According to r²SCAN, Cd₃S₄Zn (P4̄3m) (external pressure of 1.5 GPa) has a lattice thermal conductivity (κ_xx + κ_yy + κ_zz)/3 at 300 K of 9.350 W/m·K and a mean phonon thermal conductivity κ_ph at 300 K, excluding phonon-isotope scattering of 9.837 W/m·K.